First-principles data

Crystal & Symmetry & Case & Method & Remark & Formation energy per atom [eV per atom] \\
\hline
Sr3Bi2 & P-3m1 & - & r2SCAN & - & -1.10 \\
BeTlSbCl6 & P3 & sheet, 1 layer & HSE06 & doubtful: it includes the strain energy of another functional's geometry & -1.08 \\
Cd$_{2}$GeSiP$_{4}$ & I$\bar{4}$, #82 & - & PBEsol & - & -0.15 \\
HfSn$_{4}$S$_{2}$Se$_{8}$ & P3m1, #156 & - & PET-OMat-S+D3(BJ) (machine-learned potential) & - & -0.60 \\
Ca3MgSO3 & Amm2 & - & MACE-MPA-0 (machine-learned potential) & - & -2.58 \\
AuBiSbF$_{12}$ & P1, #1 & - & rev-vdW-DF2 & - & -1.82 \\
Ni$_{7}$Al & I4/mmm, #139 & - & PET-OMat-S (machine-learned potential) & - & -0.21 \\
YbCdSn & P$\bar{6}$2m, #189 & - & PBEsol & - & -0.53 \\